a-InGaZnO4 at a low density of 4.75 g/cm³, Zn atom (bonded to 4 O; 1.94 Å from the defect) at an O vacancy (charge +2; the missing O was bonded to 1 In, 1 Ga and 1 Zn; nearest metals Zn at 1.9 Å, In at 2.2 Å, Ga at 2.5 Å, Ga at 3.2 Å and Ga at 3.3 Å)
functional: r²SCAN
remark: such values missed their lab check; a learned potential made the glass
C_Q(⁶⁷Zn): 23.1 MHz
electric field gradient asymmetry parameter: 0.42

tetragonal (P42/nmc) ZrO2 with Zn on 3.12% of the cation sites and compensating vacancies on 1.56% of the O sites, stress-free, one quasi-random Zr31ZnO63 cell
functional: GGA-PBEsol
remark: the same calculation in r2SCAN+rVV10 missed its lab check
average low-frequency dielectric constant at constant strain: 49.5
lowest principal static κ at fixed strain: 20.5
intermediate principal value of the clamped static dielectric tensor: 62.7
ε_max^S (static, largest principal value): 65.2

α-cristobalite SiO2(101) with 4.9 single silanols per nm², etch step (*O)2SiF2 + HCOOH(g) → (*O)SiF2(OCHO) + *OH (HCOOH breaking the Si-O back bond; once the site has reacted with 1 HF), 1.63 nm² cell
functional: RPBE//r2SCAN+rVV10
remark: r2SCAN+rVV10 missed its lab check on barriers; a higher saddle may lie on the way
E_act (adsorbed reactants → TS): 1.11 eV
transition state energy E_TS referenced to the free reactants: 0.88 eV
reverse barrier: 0.10 eV
largest energy rise from any state to a later one on the reaction profile (overall barrier): 1.22 eV

niobium vanadium phosphide NbVP in Pnma, r2SCAN structure, axes b < a < c
functional: r2SCAN+SOC
ballistic-limit conductance per cross-sectional area, current crossing the (111) plane: 0.629 ×10¹⁵ S/m²

H-elimination step cyclo[CH(CH2CH3)CH2CH2CH2CH2CH2]* → cyclo[C(CH2CH3)CH2CH2CH2CH2CH2]* + H* on an Ru(0001) slab
functional: harmonic transition-state theory on optB88-vdW//rev-vdW-DF2
remark: the same calculation in rev-vdW-DF2 missed its lab check on barriers
log10 k_fwd (s⁻¹) at 200 °C: 2.9
log10 k_fwd (s⁻¹) at 300 °C: 4.7
log10 k_fwd (s⁻¹) at 400 °C: 6.0
log10 k_b (s⁻¹ per site, unit coverages) at 300 °C: 6.4
log10 of the reactive sticking coefficient at 300 °C: -2.8

two-dimensional GeSe monolayer with the SnS-type lattice, at -2% strain along the armchair axis with the other axis held, relaxed from a polar start
functional: r2SCAN+rVV10
remark: not checked against measurements
shortest Ge–Se interatomic distance for Ge with 5 neighbours: 2.53 Å
max. Ge-Se distance (Ge CN = 5): 3.37 Å

second intermediate in the aqueous cleavage of the Si-Si bond of Si(SiH3)(OH)2-SiH3 (a cluster model of silicon) by F⁻ with NH4⁺, 3 further explicit waters, etchant at 1 mol/L, its parts already together, associative path; at this point: with the bond broken and a new group on the center
functional: B3LYP-D4/C-PCM
Si–Si distance to the leaving group: 4.131 Å
silicon–fluorine distance in the new bond: 1.632 Å
angle between the newly formed bond and the leaving-group bond: 128 degrees

the aqueous equilibrium [MoO2(O2)(OH)]⁻ ⇌ [MoO3(O2)]²⁻ + H⁺, ligand, in any protonation state: peroxide
functional: ωB97M-V/SMD//B3LYP-D4 with 12 explicit outer waters
remark: this method missed its lab check; the method's mean absolute error on like measurements is 1.6 log units
acidity constant pK_a at 25 °C: 7.9
standard Gibbs free energy change for the reaction at 25 °C: 45.1 kJ/mol

H⁺ fragment ion production via e⁻ + SiH3I → SiH2I + H⁺ + 2e⁻ in the gas phase
functional: r2SCAN-D4//ωB97X-D3(BJ)
remark: not checked against measurements
minimum energy thermochemically required for the reaction at 0 K: 17.21 eV

second intermediate in the aqueous cleavage of the Sn-O bond of Sn(OH)3-OSn(OH)3 (a cluster model of SnO2) by two HF, 3 further explicit waters, etchant at 1 mol/L, its parts already together, a path on which the metal first binds the new group; at this point: with the bond whole and a new group other than water on the metal
functional: ωB97M-V/SMD//B3LYP-D4
Wiberg bond index of the Sn–O bond to the leaving group: 0.40
partial charge on the central Sn from IAO population analysis: 2.04 e
IAO charge on the leaving O: -0.86 e

Ga at the Σ5 (210)[001] symmetric tilt grain boundary in fcc Ag, one solute atom per 0.75 nm²
functional: GGA-PBEsol
remark: the same calculation in r2SCAN missed its lab check
solute segregation energy to the lowest-energy site from a substitutional site in bulk Ag (negative if bound): -0.38 eV

gas-phase reaction Se(OEt)2 + NH3 → Se(NH2)(OEt) + EtOH
functional: transition-state theory on CCSD(T)//PBE0-D3(BJ)
remark: not checked against measurements; the barrier from the reactants' complex may be much higher
base-10 logarithm of the per-molecule reaction rate in s⁻¹ at 200 °C and p(co-reactant) = 100 Pa: -13.6
base-10 logarithm of the per-molecule reaction rate in s⁻¹ at 300 °C and p(co-reactant) = 100 Pa: -10.8
base-10 logarithm of the per-molecule reaction rate in s⁻¹ at 400 °C and p(co-reactant) = 100 Pa: -8.9